First-principles data

B2GP-PLYP-D3(BJ)//ωB97X-D3(BJ) gives the gas-phase dissociative ionization e⁻ + GeH2(OH)2 → GeH2(OH)⁺ + OH + 2 e⁻ (remark: not checked against measurements) a thermochemical threshold at 0 K of 11.92 eV.
DFT (r2SCAN) predicts that a recoil event initiated on the nitrogen sublattice of aluminium nitride [#186] (wurtzite, coordinated by 4 Al, 192-atom supercell at 0 K, recoil direction about 3° from [0001̄] and 3° from the direction to a bonded neighbor, impact parameter 0.1 Å with the Al atom 1.9 Å ahead, single trajectory at a recoil energy of 117 eV) (remark: not checked against measurements) has a trajectory's peak potential energy above that of the defect-free crystal of 79.09 eV.
ωB97M-V//ωB97X-D3(BJ) gives gaseous PdO2 (name: palladium dioxide) (remark: the singlet is spin-contaminated, so the true gap may differ much; a ground state's spin is unsure; spin-contaminated) a triplet-to-singlet electronic energy change of 0.14 eV.
r²SCAN + Landauer transport gives O solute in an interstitial site of the asymmetric Σ17 (61.9°) (1 5̄ 5)/(7̄ 1̄ 1) grain boundary of bcc Mo (site no. 38 of 60 in order of increasing energy from a machine-learning potential, 0.71 solutes per nm²) (remark: this method missed its lab check on pure metals' clean boundaries; may depend on the cell's size) a RA_doped − RA_clean of 0.039 fΩ m², a specific resistance of 0.991 fΩ m², a mean electron reflectance with the (1 5̄ 5) grain as the incident side of 53.1 %, a mean electron reflectance with the (7̄ 1̄ 1) grain as the incident side of 55.7 % and a Landauer G/A of 0.5485 ×10¹⁵ S/m².
DFT (r2SCAN) predicts that an O atom (bonded to 2 Ga and 1 Zn; 2.85 Å from the defect) at an O vacancy (charge +2; the missing O was bonded to 1 Ga and 2 Zn; nearest metals Ga at 2.0 Å, Ga at 3.0 Å, Zn at 3.0 Å, Zn at 3.0 Å and Ga at 3.1 Å) in amorphous InGaZnO4 (cooled at 270 K/ps) (remark: such values missed their lab check; a learned potential made the glass; includes a lasting rearrangement of the glass) has a C_Q (e²qQ/h) of ¹⁷O of 5.20 MHz and an asymmetry parameter η of the electric field gradient tensor of 0.53.
ωB97X-D3(BJ) predicts that the vapor-phase conversion of SiCl₄ and CH₃ into SiCl₃ and CH₃Cl by an abstraction mechanism has a C-Cl distance (new bond, second product) of 1.77 angstrom, a BO_Mayer(C–Cl) of the new bond in product 2 of 0.97 and a Hirshfeld partial charge q(C) in the second product of -0.08 e.
r²SCAN+rVV10 gives the reaction Si-O + NH3 → Si-NH2 + H-O of one molecule with one Si-O bond in amorphous-phase MgSiO₃ (for one 1.61 Å bond taken as typical, with O (coordinated to 1 Si and 3 Mg, at 82°, 99° and 113° to the bond) displaced from the attacked Si (4-fold coordinated by O)) (remark: a learned potential made the glass; other bonds change too; the attacked bond doesn't fully break) a ZPE correction to the barrier measured from the separated reactants (free gas and empty glass) of 0.01 eV and a ΔZPE of reaction (vs. free molecule + bare glass) of 0.13 eV.
LDA on r²SCAN+rVV10 geometries gives a short-circuited Rh(111)/HfO₂(111)/Rh(111) capacitor with the film in the ferroelectric Pca2_1 phase (thickness 6 cation planes, fcc-Rh strained in plane to the ferroelectric, atomically sharp interfaces, monodomain, polarization with respect to the cubic fluorite phase) (remark: not checked against measurements) an out-of-plane electric field in the film (negative when opposite to the polarization) of 0.6 MV/cm.
harmonic transition-state theory on r²SCAN+rVV10//rev-vdW-DF2 predicts that the reaction Mo(N(CH3)2)3(NH2)* → Mo(HN(CH3)2)(N(CH3)2)2(NH)* on Mo/N-terminated β-Mo2N(001) (remark: the same calculation in rev-vdW-DF2 missed its lab check on barriers; may include the slab's own magnetism) has a log10(kf/s⁻¹) at 200 °C of 2.0, a log10(kf/s⁻¹) at 300 °C of 3.9, a log10(kf/s⁻¹) at 400 °C of 5.2 and a log10(k_rev/s⁻¹) at 300 °C of 4.0.
r²SCAN+rVV10 predicts that the reaction Si-O + NH3 → Si-NH2 + H-O of one molecule with one Si-O bond in amorphous-phase Si₂N₂O (representative scissile bond of 1.61 Å, attacked Si center bearing 3 O and 1 N, departing O 2-fold coordinated by Si with a bond angle of 122°) (remark: barely checked against measurements; a learned potential made the glass; other bonds change too; probably about 0.2 eV too low, to judge by coupled cluster on molecules; includes the molecule's move from another atom, where it may react more easily; the attacked bond doesn't fully break) has an E_act with respect to the molecule's most favorable state next to the bond of 2.79 eV.
transition-state theory on rev-vdW-DF2//r²SCAN+rVV10 predicts that the reaction RuO4 → RuO4* (in which the surface's Si-N bond parts) at a full inhibitor layer of pivalic acid (bound by tBuCOOH + NH2* → C5H9O2* + NH3; 3.4 per nm²) on amorphous Si₃N₄, surface groups: 4.3 NH₂/nm² + 4.3 NH/nm² (A = 1.16 nm², P = 10 Pa) (remark: not checked against measurements; a structure isn't fully relaxed; from a constrained structure, not a true saddle; its edge-sharing tetrahedra may be unusually reactive; its electronic state is in doubt; one patch of a glass that a learned potential made; other bonds change too; the slab has a lower form; with estimated vibrations) has a common logarithm of the forward reaction rate coefficient (per second, from the adsorbed state) at 250 °C of -28.9.
transition-state theory on HSE06-D3(BJ)//r²SCAN+rVV10 predicts that the etch step (*O)2SiF2 + HF(g) + H2O(g) → (*O)SiF3 + *OH + H2O(g) (HF breaking the Si-O back bond, with H2O as the proton's relay; once the site has reacted with 1 HF) on amorphous SiO₂ surface with 4.1 OH nm⁻² (initial bond lengths at one Si site: Si–F 1.57 and 1.57 Å, Si–O 1.61 and 1.61 Å, cell area 1.45 nm²) (remark: r2SCAN+rVV10 missed its lab check on barriers; one patch of a glass that a learned potential made; one site of one small amorphous model; the surface is metastable, as it has a lower form) has a log10 k_ads→TS (s⁻¹) at 25 °C, adsorbed state as reactant of -2.7, a log10 k_ads→TS (s⁻¹) at 250 °C, adsorbed state as reactant of 3.3 and a log10 k_ads→TS (s⁻¹) at 600 °C, adsorbed state as reactant of 6.5.
hybrid DFT (HSE06) gives the Au_Si–Hᵢ complex in diamond cubic elemental silicon [#227] (charge -1, spin 1/2, about C1 symmetry, nucleus: H with 1 Au at 1.62 Å, part of the defect, 2.62 Å from the atom with the most spin) an isotropic hyperfine constant a of the ¹H nucleus of -11.6 MHz, a ¹H dipolar hyperfine coupling T (A∥ = a_iso + 2T) of -1.77 MHz, a Voronoi spin population of the atom of 0.020 electrons and an atomic s spin population ρs (PAW sphere) of -0.003 electrons.
optB88-vdW//r²SCAN+rVV10 predicts that the reaction MoCl5 → MoCl4* + Cl* at a full inhibitor layer of 1,2,4-triazole (bound by triazole → C2H2N3* + ½ H2; 5.6 per nm²), less one molecule per cell, on TiN (100), bare (lateral cell area: 1.78 nm²) (remark: not checked against measurements) has a ΔE_rxn (separated reactants → adsorbed products) of -2.70 eV.
HSE06 on r²SCAN+rVV10 geometries predicts that TiO₂ (anatase) ((112) epitaxial film at a biaxial misfit strain of -3%, C2/c phase) (remark: not checked against measurements) has a calculated band gap Eg of 3.64 eV.
DD-PBE0 on r²SCAN+rVV10 geometries predicts that perovskite SrTiO₃ with 1 Sr replaced by Ba in a supercell of 4 formula units (stress-free, space group Pm) (remark: not checked against measurements; a lower form of the perovskite cell exists) has a calculated band gap Eg of 3.43 eV.
ωB97M(2) with measured sublimation enthalpies and rev-vdW-DF2's formation energy of the solid predicts that the reaction NbI5(g) + Si2Cl6(g) + 11/2 H2(g) → NbSi2(s) + 6 HCl(g) + 5 HI(g) (remark: the same calculation in ωB97M-V missed its lab check) has a heat of reaction at 298 K (ΔH) of 5.18 eV.
r²SCAN + spin-orbit coupling gives IrYSi₃ [#107] (r2SCAN-relaxed structure) an a-axis ρ₀λ figure of merit in the constant-mean-free-path approximation of 22.1 ×10⁻¹⁶ Ω m², a (ρ₀λ)_c, constant mean free path of 18.7 ×10⁻¹⁶ Ω m² and a ρλ product (constant mean free path, from the direction-averaged conductivity) of 20.9 ×10⁻¹⁶ Ω m².
transition-state theory on ωB97M-V//r²SCAN+rVV10 gives the reaction Si3H8(g) + H* → SiH3* + Si2H6(g) (exchange with a surface group; the molecule's Si atom gives one of its own H atoms to the leaving group, and takes the surface's) at a surface Si atom on H-covered Si₀.₇₅Ge₀.₂₅(001) 2×1 surface, epitaxially strained by −1.0% to match Si (2.36 nm² slab cell) (remark: not checked against measurements; one random arrangement of the alloy) a log10 k_ads→TS (k in s⁻¹) at 800 °C of 3.8 and a log10 k_ads→TS (k in s⁻¹) at 1000 °C of 5.3.
transition-state theory on rev-vdW-DF2//r²SCAN+rVV10 predicts that the reaction [C5H7O2]* + Hf(OtBu)4 → OtBu* + [C5H7O2]Hf(OtBu)3* (Hf(OtBu)4 = tetrakis(tert-butoxo)hafnium) at a full inhibitor layer of acetylacetone (enol) (bound by Hacac + OH* → C5H7O2* + H2O; 3.3 per nm²) on a-HfO₂ with a surface OH coverage of 6.7 per nm² (A = 1.19 nm², P = 10 Pa) (remark: not checked against measurements; a higher saddle may lie on the way; an unconfirmed saddle; crowded by its periodic images; one patch of a glass that a learned potential made; with estimated vibrations) has an Arrhenius activation energy of the reaction from the adsorbed state at 250 °C of 3.59 eV and a common logarithm of the forward reaction rate coefficient (per second, from the adsorbed state) at 250 °C of -25.9.
rev-vdW-DF2 gives Ir(Me-amd)(CO) adsorbed on Si-terminated IrSi(011) (axes b < a < c) (Me-amd: N,N'-dimethylacetamidinate) (remark: this method missed its lab check) a ΔE_form, energy zero set by solid Ir and CH₄, NH₃, H₂O and H₂ gases of 3.97 eV.
DFT (r2SCAN) predicts that an O atom (neighbours In at 2.11 Å (which has 4 O), In at 2.14 Å (5 O), In at 2.29 Å (6 O), In at 2.37 Å (6 O); 2.54 Å from the defect) at an O vacancy (charge +1; the missing O was bonded to 4 In; nearest metals In at 2.2 Å, In at 2.3 Å, In at 2.5 Å, In at 2.7 Å and Ga at 3.3 Å) in amorphous mixed oxide of indium, gallium and zinc in the atomic proportions 4:1:1 (remark: a learned potential made the glass; it may ionize in a larger cell; this form is never the stable one in HSE06) has a s contribution to the local spin moment in the PAW sphere of 0.007 electrons and a p-orbital spin population in the atom's PAW sphere of 0.046 electrons.
hybrid DFT (HSE06) gives the point defect Ruᵢ in zinc-blende indium monophosphide (most stable configuration on the diffusion path) (remark: a rival form or path lies close; the same calculation in r2SCAN missed its lab check) a relaxation volume in charge state 0 of 11.8 Å3.
DFT-LDA gives wurtzite Al₀.₆₇Sc₀.₃₃N with substitutional Ti (2.08% of cations) and substitutional C (2.08% of anions) (σ = 0, single SQS configuration, Al₃₁Sc₁₆TiCN₄₇) (remark: not checked against measurements) a unit-cell dimension a of 3.258 angstrom and a unit-cell parameter c of 4.897 angstrom.
RPBE//rev-vdW-DF2 predicts that ScCl₃* + H* → ScCl₂* + HCl* on Al₃Sc(111) (Al/Sc termination) (remark: no saddle, and the path may rise further; the top lies below the separated reactants or products) has a maximum energy along the proposed reaction path, relative to the separately adsorbed reactants of 2.27 eV.
ωB97M-V/C-PCM//B3LYP-D4 with no outer waters and a literature proton hydration energy predicts that the aqueous equilibrium [WO3(OH)]⁻ + Cl⁻ + H2O + H⁺ ⇌ [WO2Cl(OH)2(H2O)]⁻ (remark: not checked against measurements, and ωB97M-V/SMD's mean absolute error on binding constants is 8.1 log units) has a common logarithm of the reaction equilibrium constant at 25 °C of 4.5.
RPBE//rev-vdW-DF2 gives the reaction Co(CH3C(O)CHC(CH2)O)(acac)2* → Co(acac)2* + CH3C(O)CHC(CH2)O* on Al/Co-terminated CoAl(110) (acac: acetylacetonate) (remark: this method puts whole depositions too far uphill; close to its periodic image, so may depend on the cell's size) a ΔE of reaction with adsorbates at infinite separation of -1.05 eV.
transition-state theory on r²SCAN+rVV10 (no better than guessing on published processes) predicts that the initial uptake of SiH2I2 with no inhibitor on Si(100)-(2×1), with one H on each dimer atom versus amorphous Si3N4 with 4.3 NH2 and 4.3 NH per nm² (precursor at 10 Pa) (remark: this method missed its lab check on sticking probabilities; first steps on ideal surfaces, not a film's selectivity; one patch of a glass that a learned potential made; the limits are for a further step that takes 1 s or no time; the slab has a lower form; this approach missed its lab check on selectivity; uptake on H-terminated Si is rough) has a lower bound on log10 of the ratio of the uptake rate on H-terminated Si to that on Si₃N₄ at 250 °C of -15.0, a lower bound on log10 of the ratio of the uptake rate on H-terminated Si to that on Si₃N₄ at 400 °C of -11.2, a lower bound on log10 of the ratio of the uptake rate on H-terminated Si to that on Si₃N₄ at 550 °C of -8.8, a high end of the range of log10(rate of uptake on Si with H termination / rate on Si₃N₄) at 250 °C of -13.2, a high end of the range of log10(rate of uptake on Si with H termination / rate on Si₃N₄) at 400 °C of -9.8 and a high end of the range of log10(rate of uptake on Si with H termination / rate on Si₃N₄) at 550 °C of -7.6.
r²SCAN on r²SCAN+rVV10 geometries gives a surface Ti atom (bonded to 7 Si, and to F of the adsorbate; level with the adsorbate-free surface's top heavy atom) beside intact adsorbed SiF4 on bare C54-TiSi2(001) (coverage 0.64 per nm²) (remark: the thin slab distorts; the surface is metastable, as it has a lower form; a bond of the surface opens) a ground-state Bader charge of Ti of 1.35 e and a Bader charge of Ti with the core hole (hole charge included) of 0.95 e.
r²SCAN-D4//ωB97X-D3(BJ) predicts that the POI⁻ + I dissociation channel of electron attachment to an isolated POI₂ molecule (remark: not checked against measurements) has a thermochemical threshold at 0 K of -0.95 eV.
harmonic transition-state theory on optB88-vdW//rev-vdW-DF2 predicts that the reaction CH3CH2CH2* → CH3CHCH2* + H* on Ru(10-15) (remark: the same calculation in rev-vdW-DF2 missed its lab check on barriers) has a log10(kf/s⁻¹) at 200 °C of 12.7, a log10(kf/s⁻¹) at 300 °C of 12.7, a log10(kf/s⁻¹) at 400 °C of 12.8 and a common logarithm of the rate constant of the back reaction in s⁻¹ per site, at 300 °C and unit coverages of 6.7.
r²SCAN-D4//ωB97X-D3(BJ) predicts that the gas-phase ligand exchange MoO2F2 + Zn(C2H5)2 → MoO2(C2H5)F + Zn(C2H5)F (remark: not checked against measurements) has an enthalpy of reaction at 298 K of 3.6 kJ mol⁻¹.